Calculations on the orthorhombic Co₂Si(100)/orthorhombic Gd₃GaO₆(110) interface with r2SCAN+rVV10 with HSE06 band edges (remark: this method failed a lab check: a barrier's change between two metals on one substrate; 4f levels left out) yield a Schottky barrier to the conduction band of 1.65 eV and a Schottky barrier to the valence band of 3.68 eV.
With r2SCAN+rVV10 with HSE06 band edges, we obtain for the TiO₂(101) (rutile structure)/Cr(110) interface a Schottky barrier to the conduction band of 0.357 eV.
Calculations on the TiSi₂(010) (Cmcm)/rhombohedral AgScO₂(011̄2) interface with r2SCAN+rVV10 with HSE06 band edges (remark: this method failed a lab check: a barrier's change between two metals on one substrate) yield a Schottky barrier to the conduction band of 0.904 eV and a Schottky barrier to the valence band of 2.62 eV.
Calculations on the hexagonal Nb₂GaC(0001)/rhombohedral RbErS₂(0001) interface with r2SCAN+rVV10 with HSE06 band edges (remark: this method failed a lab check: a barrier's change between two metals on one substrate; 4f levels left out) yield a Schottky barrier to the conduction band of 2.89 eV and a Schottky barrier to the valence band of 0.273 eV.
Calculations on the fcc Cu(100)/rhombohedral CaMgC₂O₆(101̄4) interface with r2SCAN+rVV10 with HSE06 band edges (remark: this method failed a lab check: a barrier's change between two metals on one substrate) yield a Schottky barrier to the conduction band of 2.90 eV and a Schottky barrier to the valence band of 4.30 eV.
With r2SCAN+rVV10 with HSE06 band edges, we obtain for the ZnF₂(110) (rutile structure)/Ru(0001) interface a Schottky barrier to the conduction band of 1.75 eV.
Calculations on the trigonal PtSe₂(0001)/hexagonal BeO(112̄0) interface with r2SCAN+rVV10 with HSE06 band edges (remark: this method failed a lab check: a barrier's change between two metals on one substrate) yield a Schottky barrier to the conduction band of 6.11 eV and a Schottky barrier to the valence band of 3.48 eV.
Calculations on monolayer PtSe2 on TiC(100) with r2SCAN+rVV10 with HSE06 band edges (remark: this method failed a lab check: a barrier's change between two contacts, against spectra) yield a Schottky barrier to the conduction band of 0.648 eV and a Schottky barrier to the valence band of 1.09 eV.
Calculations on amorphous Al₀.₆P₀.₄O₁.₉ on top of GaN with r2SCAN with hybrid band edges (remark: a learned potential made the glass; this method failed a lab check: barrier for electrons) yield a conduction band offset (Al₀.₆P₀.₄O₁.₉ minus GaN) of 3.83 eV.
Calculations on the tetragonal V₃B₂(100)/InSe(0001) (P6̄m2) interface with r2SCAN+rVV10 with HSE06 band edges (remark: this method failed a lab check: a barrier's change between two metals on one substrate) yield a Schottky barrier to the conduction band of 0.642 eV and a Schottky barrier to the valence band of 0.459 eV.
Calculations on the bcc W(110)/orthorhombic MgGeN₂(010) interface with r2SCAN+rVV10 with HSE06 band edges (remark: this method failed a lab check: a barrier's change between two metals on one substrate) yield a Schottky barrier to the conduction band of 1.38 eV and a Schottky barrier to the valence band of 2.78 eV.
With r2SCAN+rVV10 with HSE06 band edges, we obtain for the fcc Pt(111)/rhombohedral NiTiO₃(0001) interface (remark: this method failed a lab check: a barrier's change between two metals on one substrate) a Schottky barrier to the conduction band of 2.21 eV and a Schottky barrier to the valence band of 1.96 eV.
With r2SCAN+rVV10 with HSE06 band edges, we obtain for the hexagonal NbN(101̄0)/orthorhombic In₄Se₃(010) interface (remark: this method failed a lab check: a barrier's change between two metals on one substrate) a Schottky barrier to the conduction band of 0.830 eV and a Schottky barrier to the valence band of -0.207 eV.
With r2SCAN+rVV10 with HSE06 band edges, we obtain for the cubic NiAl(110)/TiO₂(100) (P4₂/mnm) interface, fit 2 (remark: this method failed a lab check: a barrier's change between two metals on one substrate) a Schottky barrier to the conduction band of 0.462 eV and a Schottky barrier to the valence band of 2.91 eV.
Calculations on the LiCl(001) (rock salt structure)/Cr(110) interface with r2SCAN+rVV10 with HSE06 band edges yield a Schottky barrier to the conduction band of 2.91 eV.
Calculations on the cubic Nb₃Pt(100)/anti-PbCl2-type Cs₂S(100) interface with r2SCAN+rVV10 with HSE06 band edges (remark: this method failed a lab check: a barrier's change between two metals on one substrate) yield a Schottky barrier to the conduction band of 0.0614 eV and a Schottky barrier to the valence band of 3.16 eV.